formula	space group	theory	mean atomic volume [Å³ per atom]
TaAgPt3	Cm	DFT-r2SCAN	15.9
Hg2Mo2Ni3Ir	I4mm	PET-OMat-S (machine-learned potential)	15.0